Calculations on bismuth at the sulfur position (Bi_S) (site 8 of 8) in triclinic ordered Cd0.75Hg0.25S (P1) (1 in 16) with HSE06 yield a calculated HOMO-LUMO energy gap ΔEHL of 0.000 eV.
Calculations on a neutral gallium-site vacancy (V_Ga) (site 2 of 5) in orthorhombic ordered GaAs0.125Sb0.875 (Amm2) (32-atom cell) with PBEsol yield a calculated HOMO-LUMO energy gap ΔEHL of 0.000 eV.
Calculations on Cl substituting for S (site 1 of 2) in SnC2N2S2 (P-1) (1 in 8) with DD-RSH-CAM yield a calculated HOMO-LUMO energy gap ΔEHL of 2.652 eV, a total spin moment ms of the cell of 1 μ_B and a maximum local spin moment of 0.339 μ_B.
With HSE06, we obtain for phosphorus at the selenium position (P_Se) in tetragonal AgAl3As2Se2 (P-4m2) (1 in 8) a calculated HOMO-LUMO energy gap ΔEHL of 0.000 eV.
With SCAN+rVV10, we obtain for O substituting for N (next to 3 Ta and 3 V) in Ta2NbVN4 (P-6m2) (1 in 16) a calculated HOMO-LUMO energy gap ΔEHL of 0.000 eV.
Calculations on indium at the cadmium position (In_Cd) (site 2 of 6) in trigonal CdO (P3m1) (1 in 24) with LDA yield a calculated HOMO-LUMO energy gap ΔEHL of 0.000 eV.
Calculations on monoclinic PbCdSn2Te4 (P2/m) with optB86b-vdW yield a calculated HOMO-LUMO energy gap ΔEHL of 0.000 eV.
With r2SCAN50, we obtain for rhenium at the zirconium position (Re_Zr) (4-fold site) in tetragonal Zr3GeO8 (I-42m) (1 in 12) a calculated HOMO-LUMO energy gap ΔEHL of 5.432 eV, a total spin moment ms of the cell of 1 μ_B and a maximum local spin moment of 0.603 μ_B.
With DD-r2SCANH, we obtain for Rb2GeCl4Br2 (I4/mmm) a calculated HOMO-LUMO energy gap ΔEHL of 4.181 eV.
With HSE06, we obtain for a neutral aluminum interstitial (Al_i) in orthorhombic Ga4Al3As7 (Imm2) (28-atom cell) a calculated HOMO-LUMO energy gap ΔEHL of 0.000 eV.
Calculations on triclinic Zn14FeS6Se9 (P1) with optB86b-vdW yield a calculated HOMO-LUMO energy gap ΔEHL of 0.000 eV.
Calculations on a neutral boron-site vacancy (V_B) in rhombohedral HgB2SnO6 (R-3) (40-atom cell) with GW (G0W0 from r2SCAN) yield a calculated HOMO-LUMO energy gap ΔEHL of 2.023 eV.
Calculations on a neutral Zr-on-Hf antisite in HfZrSe3Te (C2/m) (36-atom cell) with r2SCAN+D3(BJ) yield a calculated HOMO-LUMO energy gap ΔEHL of 0.093 eV.
Calculations on a neutral selenium-site vacancy (v_Se) (site 1 of 5) in a sheet of ordered VSnS1.5Se2.5 (36-atom cell) with HSE06 (remark: doubtful: the cells may be in different spin or electronic states, so their differences needn't come from the stated change) yield a calculated HOMO-LUMO energy gap ΔEHL of 0.936 eV.
Calculations on zinc at the cadmium position (Zn_Cd) in chalcopyrite CdGeAs2 (1 in 10) with r2SCAN yield a calculated HOMO-LUMO energy gap ΔEHL of 0.139 eV.
With HSE06, we obtain for Cu substituting for Pb in Pb3Ga3Ge2SbO14 (P321) (1 in 6) a calculated HOMO-LUMO energy gap ΔEHL of 2.807 eV, a total spin moment ms of the cell of 1 μ_B and a maximum local spin moment of 0.757 μ_B.